DFT results

| Formula | Space group | System | Functional | Remark | Result | experimental value |
|---|---|---|---|---|---|---|
| MgNi2O3 | P-3m1 | - | rigid-ion Morse (force field) | - | volume per atom 9 Å3/atom | - |
| Li2HfMoO6 | R3 | neutral F interstitial, 40-atom cell, from the pure elements | GGA-PBEsol | - | ΔE_f -0.3 eV | - |
| BiI2S2Sb | Pmc21 | 2D sheet, 2-layer | LDA | - | calculated E_g 1.5 eV | - |
| Cl6FeSc | R3 | - | HSEsol | - | net magnetic moment μ 0.6 μB per atom | - |
| AlInP2(010) slab | Pmc21 | 13.8 Å thick layer | HSE06@PBE | doubtful: the step to a band edge, which was taken from another method's bands, may not hold here | electron affinity 3.7 eV | - |
| CdHgTe2(11-20) slab | R3m | 6.9 Å thick layer | CHGNet 0.3.0 (machine-learned potential) | - | E_surf 0.0 J m⁻² | - |
| NaCl-type AgCl(001) slab | - | 10.9 Å thick layer | rSCAN | - | calculated E_g 1.6 eV | bulk AgCl (Fm-3m): band gap = 3.2 eV (indirect) |
| chalcopyrite P2SnZn | I-42d | - | GGA-PBEsol | - | heat of formation -0.2 eV per atom | formation enthalpy = -86.6 kJ/mol, or -0.224 eV/atom |